Q: What does PBE0-D3(BJ)//ωB97X-D3(BJ) give for the gas-phase ion-pair formation e⁻ + HfF(NH2) → Hf(NH2)⁺ + F⁻ + e⁻ (remark: not checked against measurements; the spin-orbit correction may lower a closed shell slightly too much)?
A: The thermochemical threshold energy at 0 K is 9.74 eV.

Task: estimate the r²SCAN on HSE06 geometries result for the N_C–H_i complex in 4H-SiC (4H polytype, charge +1, spin 1/2, on the quasi-cubic site of C, about Cs symmetry, nucleus: C with 4 Si at 1.87 to 1.90 Å, 2.32 Å from the atom with the most spin, mean of 2 alike) (remark: this charge is never the stable one; in a test radical the isotropic part was over 25% off the all-electron value).
Answer: isotropic ¹³C hyperfine coupling a 20.1 MHz and axial ¹³C hyperfine coupling b (A∥ = a + 2b) 5.01 MHz

Task: estimate the PBEsol result for polar orthorhombic ZrO2 (space group 29) with a cation-site Ge fraction of 6.25% (biaxially strained (-3%) (001) film, one Zr30Ge2O64 special quasi-random supercell, monodomain state, direction 1 the long axis and direction 3 the polar axis, with P measured from fluorite) (remark: not checked against measurements).
Answer: elastic constant C11 423 GPa, elastic constant C22 369 GPa, elastic constant C33 408 GPa, elastic constant C23 154 GPa, elastic constant C13 135 GPa and elastic constant C12 197 GPa

Q: What does r²SCAN+rVV10 give for EtOH adsorbed on hydroxylated monoclinic HfO2(001), with 7.6 bridging OH per nm² (associative (non-dissociative) adsorption at 0.95 nm⁻²) (remark: not checked against measurements)?
A: The adsorption energy (negative if bound) is -1.22 eV.